{"compound": "Ga2AlN3", "space_group": "P3m1", "system": "biaxially strained by +1% in the (0001) plane", "method": "GGA-PBE", "hole conductivity effective mass (directional harmonic mean) [m_e]": 0.429, "elastic strain energy [meV per atom]": 2.852, "average in-plane stress (σxx + σyy)/2 (tensile > 0) [GPa]": 4.180}